First-principles data

- aluminum vacancy near the Al2O3/Al0.25Ga0.75N(0001) interface, 0.8 Å into the Al0.25Ga0.75N from interface 1, the Ga face, (0001), of Al0.25Ga0.75N against Al2O3, at a site bonded to 3 N + 1 O: HSE (remark: one site in one model) net spin magnetic moment in charge state +1 2 μ_B, shortest N···N separation across the vacancy, charge state +1 1.27 Å, Hirshfeld spin moment of the N atom carrying the most spin, charge state +1 0.99 μ_B
- amorphous SrTiO3, reaction Ti-O + H2 → Ti-H + H-O of one molecule with one Ti-O bond, at one 1.98 Å bond picked for a low transition state, with the attacked Ti bonded to 5 O, and the leaving O to 3 Ti and 1 Sr at angles of 96°, 107° and 156° to the bond: r2SCAN on r2SCAN+rVV10 geometries (remark: not checked against measurements; a learned potential made the glass; other bonds change too; the search is unsure in glasses with a metal) energy of the pre-reaction complex relative to the gas-phase molecule and the bare glass 0.41 eV
- amorphous In-Zn oxide (In:Zn = 1:5), Zn atom (bonded to 4 O; 3.50 Å from the defect) at interstitial H (charge +1; as a hydroxyl; nearest metals Zn at 2.4 Å, Zn at 2.4 Å, Zn at 2.5 Å, Zn at 2.6 Å and Zn at 2.7 Å): r²SCAN (remark: such values missed their lab check; a learned potential made the glass; includes a lasting rearrangement of the glass) C_Q(⁶⁷Zn) -7.1 MHz, quadrupole asymmetry parameter η 0.71
- rutile SnO2 [P42/mnm], F on O's site next to Zn on Sn's site, charge 0, spin 1/2, about Cs symmetry, nucleus: F with 2 Sn at 2.11 to 2.12 Å, part of the defect, 3.33 Å from the atom with the most spin: r2SCAN on HSE06 geometries (remark: in a test radical the isotropic part was over 25% off the all-electron value) isotropic ¹⁹F hyperfine coupling constant -3.23 MHz, anisotropic ¹⁹F hyperfine constant b (A∥ = a + 2b) 0.90 MHz